formula & case & theory & remark & result \\
\hline
amorphous In-Ga-Zn-O (In:Ga:Zn = 2:1:1) & O atom (bonded to 1 In, 1 Ga and 1 Zn; 2.97 Å from the defect) at an O vacancy with one H 2.6 Å away (charge -1; as H on metal; the missing O was bonded to 2 In and 2 Zn; the metals nearest to the vacant site are Zn at 1.6 Å, In at 1.9 Å, In at 2.1 Å, Zn at 2.5 Å and Zn at 3.5 Å) & HSE06 on r2SCAN geometries & such values missed their lab check; a learned potential made the glass; metals trap two of the electrons, and in HSE06 such forms are almost never as stable as charge +1 & oxygen-17 quadrupolar coupling C_Q 5.63 MHz \\
amorphous gallium zinc oxide with an atomic Ga:Zn ratio of 1:1 & O atom (bonded to 1 Ga and 2 Zn; 2.98 Å from the defect) at an O vacancy with one H 2.2 Å away (charge -1; as H on metal; the missing O was bonded to 1 Ga and 3 Zn; the metals nearest to the vacant site are Zn at 1.5 Å, Zn at 1.9 Å, Zn at 2.1 Å, Ga at 2.3 Å and Ga at 3.4 Å) & LAK on r2SCAN geometries & such values missed their lab check; a learned potential made the glass; the structure isn't a minimum in HSE06; metals trap two of the electrons & oxygen-17 quadrupolar coupling C_Q 4.26 MHz \\
amorphous In-Ga-Zn oxide (In:Ga:Zn = 2:1:3) & O atom (bonded to 3 In and 1 Zn; 3.99 Å from the defect) at an O vacancy holding two H (charge 0; as two H on metals; the missing O was bonded to 1 Ga and 3 Zn; nearest metals Zn at 1.9 Å, Zn at 2.0 Å, Zn at 2.5 Å, Ga at 3.2 Å and Zn at 3.3 Å) & r²SCAN & such values missed their lab check; a learned potential made the glass & oxygen-17 quadrupolar coupling C_Q -2.85 MHz; electric-field-gradient (EFG) asymmetry η 0.47 \\
amorphous indium gallium oxide with an atomic In:Ga ratio of 2:1 & O atom (bonded to 3 In at 2.06 to 2.13 Å), no defects, quench #3 & LAK on r2SCAN geometries & such values missed their lab check; a learned potential made the glass & oxygen-17 quadrupolar coupling C_Q 4.45 MHz \\